Simulation summary

r2SCAN meta-GGA run on PbNd4Te3 [#65] (remark: 4f levels left out) finished: computed band gap = 0.00 eV
r2SCAN meta-GGA run on ZrMn2 [P63/mmc], (21-30) surface finished: surface energy = 2.02 J/m^2
HSE06 hybrid DFT run on BiScSe3 [#62] finished: computed smallest direct band-gap energy Eg,dir = 1.78 eV, computed band gap with SOC = 1.29 eV
HSE06 hybrid DFT run on Ba2SrI6 [P-62m] finished: computed band gap = 3.70 eV
r²SCAN+rVV10 run on TiGeO4 [#65] finished: bulk modulus = 247 GPa
r2SCAN meta-GGA run on Ti3AlC4 [#221], lithium dissolved at low concentration finished: Li solution enthalpy = 0.05 eV, heat of solution of lithium at its solubility limit = 0.36 eV, lattice volume change per dissolved lithium atom = 8.2 Å3
r²SCAN+rVV10 run on Y4Se7 [#117], (221) facet finished: WF = 3.64 eV
DD-r²SCANH with spin-orbit coupling run on MgBeTe2 [I-42d] finished: computed band gap = 2.88 eV
r2SCAN meta-GGA run on Al6C3N2 [#166] finished: heat of formation = -0.53 eV atom⁻¹
r²SCAN+rVV10 run on Th2OsI [R-3m] finished: surface energy of the most stable facet and termination = 0.17 J/m^2, Φ (lowest-energy face, lowest-energy termination) = 4.64 eV
r2SCAN meta-GGA run on Pd6SnSbTe [#107] finished: shear elastic modulus = 38 GPa, Young modulus = 102 GPa
r2SCAN meta-GGA run on ThRu3Si2 [#191], (21-31) facet finished: WF = 4.31 eV